DFT results

## In2AlCo3Ir3Hf3 in #44
vdW-DF2 results
remark: doubtful: it includes the strain energy of another functional's geometry
enthalpy of mixing ΔH_mix from the F-43m end members HfIrCoAl and HfIrCoIn: -0.061 meV/atom

## RhNb in #123, vanadium incorporated on the Nb sublattice, 1 of 16 replaced
PBEsol results
near-Fermi-level density of states (DOS, window half-width ≈ 0.4 eV): 0.847 states/eV per atom

## LaSeCl in Pnma
HSE06 results
calculated minimum vertical band gap: 2.098 eV

## MoCs2Cl4Br2 in #139, K_{Cs} center, 1 of 8 replaced
r2SCAN results
net spin magnetization integrated over the cell: 8 μB
maximum atom-resolved spin moment: 1.500 μB

## In3Sr2 in #43, neutral V_{Sr} center, In-rich case, periodic cell with 30 atoms
r²SCAN+SOC results
remark: doubtful: it includes the strain energy of another functional's geometry
defect formation energy: 1.20 eV

## NiMn2O4 in Imma, neutral O vacancy (next to 3 Mn and 1 Ni), 28-atom cell
r2SCAN results
average outward displacement of the defect's nearest neighbors: 0.118 angstrom
maximum host-atom displacement Δr_max: 0.271 angstrom

## V4FeS4 in I4/m
PBEsol+DMFT results
largest long-lived d-shell local moment in the paramagnetic state: 1.815 μB
maximum short-time (τ = 0) d-shell moment: 2.253 μB

## rocksalt silver monofluoride, (001)-oriented surface, film thickness 7.3 Å
rev-vdW-DF2 results
remark: doubtful: it includes the strain energy of another functional's geometry
specific surface energy: 0.37 J m-2